MoCl₅* + B* → MoCl₄* + BCl* over Mo(110) at an B precoverage of 23.2 per nm², simulation cell of 1.12 nm² in the surface plane
functional: harmonic transition-state theory on optB88-vdW//rev-vdW-DF2
remark: the same calculation in rev-vdW-DF2 missed its lab check on clean surfaces' barriers; the barrier may be too low, as DFT didn't follow the whole path; DFT didn't follow the whole path
log₁₀(k_1/s⁻¹), forward step, per site with θ = 1 for each adsorbed reactant, T = 200 °C: 8.6
log₁₀(k_1/s⁻¹), forward step, per site with θ = 1 for each adsorbed reactant, T = 300 °C: 9.3
log₁₀(k_1/s⁻¹), forward step, per site with θ = 1 for each adsorbed reactant, T = 400 °C: 9.8

reaction RuO(dmpd)* → Ru(dmpd)* + O* on Ru(10-11), dmpd: 2,4-dimethylpentadienyl
functional: harmonic transition-state theory on optB88-vdW//rev-vdW-DF2
remark: the same calculation in rev-vdW-DF2 missed its lab check on barriers
log10 k_fwd (s⁻¹) at 200 °C: 10.3
log10 k_fwd (s⁻¹) at 300 °C: 10.8
log10 k_fwd (s⁻¹) at 400 °C: 11.1
common logarithm of the rate constant of the back reaction in s⁻¹ per site, at 300 °C and unit coverages: 6.8